Within DFT (PBEsol), HfTi2NiSi4 (Pm) is found to have a mean density of states in a window of roughly ±0.4 eV centred on E_F of 0.558 states/eV per atom.